compound & symmetry & case & theory & remark & result \\
\hline
GeSi$_{7}$ & Cm, monoclinic & on the lattice of SnSi7 & DFT-r2SCAN & - & average nearest-neighbor distance 2.407 Å; Ge-site bond length averaged over the 4 nearest neighbours 2.443 Å \\
In$_{2}$Ba$_{2}$O$_{5}$ & P4/mmm, tetragonal & on the lattice of Ba2Sc2O5 & DFT-r2SCAN & - & average nearest-neighbor distance 2.244 Å; In-site bond length averaged over the 5 nearest neighbours 2.087 Å \\
SnCuAgTi & F-43m, cubic & on the lattice of TiRhCuSn & DFT-r2SCAN & - & average nearest-neighbor distance 2.714 Å; Ag-site bond length averaged over the 8 nearest neighbours 2.714 Å \\
LuRu3B & Pm-3m & on the lattice of HfRu3B & DFT-r2SCAN & - & average nearest-neighbor distance 2.215 Å; Lu-site bond length averaged over the 12 nearest neighbours 2.893 Å \\
MoRu2Ni2 & I4mm & +1.5% shear strain between [001] and [110] & DFT-r2SCAN & - & average nearest-neighbor distance 2.565 Å; min. Ru–1NN distance 2.539 Å; longest Ru bond length in the first coordination shell 2.769 Å \\
KNaNb2O6 & Pm & -2.25% biaxial strain in the (001) plane, other dimensions held & DFT-r2SCAN & - & average nearest-neighbor distance 2.024 Å; min. Na–1NN distance 2.473 Å; longest Na bond length in the first coordination shell 3.123 Å \\
SrTaN2 & R-3m & on the lattice of CaTaN2 & DFT-PBEsol & - & average nearest-neighbor distance 2.207 Å; Sr-site bond length averaged over the 6 nearest neighbours 2.454 Å \\
ZnYCdCa & P4mm, tetragonal & on the lattice of CaMgYZn & DFT-r2SCAN & - & average nearest-neighbor distance 3.186 Å; Cd-site bond length averaged over the 14 nearest neighbours 3.533 Å \\
AlAs & Pa-3 & on the lattice of GaAs & DFT-r2SCAN & - & average nearest-neighbor distance 2.407 Å; Al-site bond length averaged over the 4 nearest neighbours 2.486 Å \\
Ag$_{2}$KCsO$_{4}$ & C2, monoclinic & -3% biaxial strain in the (001) plane, other dimensions held & DFT-r2SCAN & - & average nearest-neighbor distance 2.194 Å; min. Ag–1NN distance 1.987 Å; longest Ag bond length in the first coordination shell 2.013 Å \\
In$_{2}$Si$_{2}$S$_{3}$O$_{3}$ & P1, triclinic & +2% uniaxial strain along [001], other dimensions held & DFT-HSE06 & - & average nearest-neighbor distance 1.913 Å; min. Si–1NN distance 1.631 Å; longest Si bond length in the first coordination shell 1.648 Å \\
wurtzite InSb & P63mc & +3.6% shear strain between [1-100] and [0001] & DFT-r2SCAN & - & average nearest-neighbor distance 2.829 Å; min. In–1NN distance 2.828 Å; longest In bond length in the first coordination shell 2.847 Å \\
ZrYAs$_{2}$ & R-3m, rhombohedral & on the lattice of YZrP2 & DFT-r2SCAN & - & average nearest-neighbor distance 2.712 Å; As-site bond length averaged over the 6 nearest neighbours 2.735 Å \\
PtSnS$_{3}$Se & Cm, monoclinic & +3% uniaxial strain along [001], other dimensions held & r2SCAN+D3(BJ) & - & average nearest-neighbor distance 2.459 Å; min. Sn–1NN distance 2.568 Å; longest Sn bond length in the first coordination shell 2.676 Å \\
Zn$_{2}$BeMnO$_{4}$ & I-42m, tetragonal & -2.4% uniaxial strain along [110], other dimensions held & DFT-HSE06 & - & average nearest-neighbor distance 1.776 Å; min. Zn–1NN distance 1.960 Å; longest Zn bond length in the first coordination shell 1.960 Å \\
TaTiBa$_{2}$O$_{6}$ & P4/mmm, tetragonal & on the lattice of Ba2ZrTaO6 & DFT-r2SCAN & - & average nearest-neighbor distance 2.225 Å; Ti-site bond length averaged over the 6 nearest neighbours 2.103 Å \\
LuInRb$_{2}$S$_{4}$ & P2/m, monoclinic & on the lattice of Rb2InScS4 & DFT-r2SCAN & - & average nearest-neighbor distance 2.807 Å; Lu-site bond length averaged over the 6 nearest neighbours 2.686 Å \\
Sn3SSeTe & Cm & on the lattice of Ge3SSeTe & DFT-PBEsol & - & average nearest-neighbor distance 2.786 Å; mean first-shell distance ⟨R⟩ for the Sn site 2.831 Å \\
Rb2LiIrBr6 & P-3m1 & on the lattice of Cs2LiIrBr6 & DFT-r2SCAN & - & average nearest-neighbor distance 2.753 Å; Rb-site bond length averaged over the 18 nearest neighbours 4.146 Å \\
AlZnCuNi & P4mm, tetragonal & on the lattice of PdCuZnAl & DFT-r2SCAN & - & average nearest-neighbor distance 2.557 Å; Ni-site bond length averaged over the 14 nearest neighbours 2.738 Å \\
V$_{3}$ZrC$_{4}$ & Pmm2, orthorhombic & on the lattice of TiV3C4 & DFT-r2SCAN & - & average nearest-neighbor distance 1.928 Å; Zr-site bond length averaged over the 4 nearest neighbours 2.152 Å \\
Zn$_{2}$Hg$_{3}$S$_{4}$Te & R3m, rhombohedral & on the lattice of Cd3Zn2S4Te & DFT-r2SCAN & - & average nearest-neighbor distance 2.448 Å; Hg-site bond length averaged over the 4 nearest neighbours 2.568 Å \\
TeOF$_{2}$ & Pca2$_{1}$, orthorhombic & - & r2SCAN+D3(BJ) & doubtful: two programs disagree under rVV10 & average nearest-neighbor distance 1.884 Å; cell length a 5.835 Å; cell length b 7.866 Å; Te-site bond length averaged over the 3 nearest neighbours 1.891 Å \\
MoAs$_{2}$ & C2/m, monoclinic & +6.75% shear strain between [001] and [010] & DFT-r2SCAN & - & average nearest-neighbor distance 2.528 Å; min. Mo–1NN distance 2.543 Å; longest Mo bond length in the first coordination shell 3.328 Å \\
CuRuNb & P6$_{3}$/mmc, hexagonal & on the lattice of NbRuIr & DFT-PBEsol & - & average nearest-neighbor distance 2.594 Å; Cu-site bond length averaged over the 11 nearest neighbours 2.752 Å \\
LiKO & Cmce, orthorhombic & +2.25% shear strain between [100] and [010] & DFT-r2SCAN & - & average nearest-neighbor distance 2.171 Å; min. K–1NN distance 2.794 Å; longest K bond length in the first coordination shell 3.488 Å \\
HfBaSe$_{3}$ & R-3c, rhombohedral & on the lattice of BaHfS3 & DFT-HSE06 & - & average nearest-neighbor distance 2.641 Å; Se-site bond length averaged over the 2 nearest neighbours 2.532 Å \\
Co$_{2}$CaSi$_{2}$ & I4/mmm, tetragonal & +3% uniaxial strain along [110], other dimensions held & DFT-r2SCAN & - & average nearest-neighbor distance 2.422 Å; min. Co–1NN distance 2.267 Å; longest Co bond length in the first coordination shell 2.267 Å \\
HfZr2VN4 & I4/mmm & on the lattice of HfZr2NbN4 & DFT-r2SCAN & - & average nearest-neighbor distance 2.262 Å; V-site bond length averaged over the 6 nearest neighbours 2.267 Å \\
NbGaO$_{4}$ & P2$_{1}$2$_{1}$2, orthorhombic & on the lattice of AlNbO4 & DFT-r2SCAN & - & average nearest-neighbor distance 1.920 Å; Ga-site bond length averaged over the 6 nearest neighbours 1.969 Å \\
OsRbF$_{6}$ & R-3m, rhombohedral & on the lattice of CsOsF6 & DFT-HSE06 & - & average nearest-neighbor distance 2.046 Å \\
CuNa$_{4}$RbO$_{2}$Se & P4/mmm, tetragonal & on the lattice of KNa4CuO2Se & DFT-r2SCAN & - & average nearest-neighbor distance 2.272 Å; Rb-site bond length averaged over the 2 nearest neighbours 2.594 Å \\